Computed values

According to PET-MAD-S 1.6 (machine-learned potential), scandium tantalate [No. 4] (ε_[100] = +1%, uniaxial) has a volume per atom of 10.9 Å³/atom.

According to DFT-PBE, InAlO3 [No. 12] (under an applied pressure of 4 GPa) has a volume per atom of 11.9 Å³/atom.

At the DFT-PBEsol level, Mg5ZnO6 [No. 65] ((001) in-plane biaxial strain of +0.5%) shows a volume per atom of 9.5 Å³/atom.

According to DFT-PBEsol, TiCo [No. 221] ((001) in-plane biaxial strain of -4.5%) (remark: doubtful) has a volume per atom of 12.3 Å³/atom.